[r2SCAN] CrVO4-type VFeO₄ (remark: not the ground state): distance from V to its farthest first-shell neighbor = 1.778 Å
[PBEsol] VTi₃O₈ in C222, -1% axial strain in the [100] direction: distance from V to its farthest first-shell neighbor = 1.949 Å, average Poisson strain = 0.443 %
[r2SCAN] brannerite-type V₂ZnO₆, -1.2% axial strain in the [010] direction: distance from V to its farthest first-shell neighbor = 1.834 Å
[PBEsol] VTiNb₂Si₄ in Pmm2, -1.2% axial strain in the [100] direction: distance from V to its farthest first-shell neighbor = 2.849 Å, average Poisson strain = 0.591 %
[PBE+D3(BJ)] V2WMoS8 in Pmm2, +0.8% biaxial strain in the (010) plane: distance from V to its farthest first-shell neighbor = 2.369 Å
[PBEsol] TiVO4 in Cmmm: distance from V to its farthest first-shell neighbor = 1.934 Å
[PBE] V₂FeAuO₇ in C2, (001) in-plane biaxial strain of +1%: distance from V to its farthest first-shell neighbor = 1.806 Å, relative change in the (001) interplanar spacing = -0.788 %
[r2SCAN] V₂GeO₄F₂ in Pnma, (100) in-plane biaxial strain of -1%: distance from V to its farthest first-shell neighbor = 2.010 Å, relative change in the (100) interplanar spacing = 0.487 %
[PBEsol] VTaO₅ in P2₁/m, (001) in-plane biaxial strain of +2.4%: distance from V to its farthest first-shell neighbor = 1.959 Å, relative change in the (001) interplanar spacing = -1.932 %
[r²SCAN+D3(BJ)] Mo3VS8 in Imm2: distance from V to its farthest first-shell neighbor = 2.359 Å
[PBE+D3(BJ)] VMoW₂S₈ in Pmm2, (010) in-plane biaxial strain of -1%: distance from V to its farthest first-shell neighbor = 2.359 Å, relative change in the (010) interplanar spacing = 0.331 %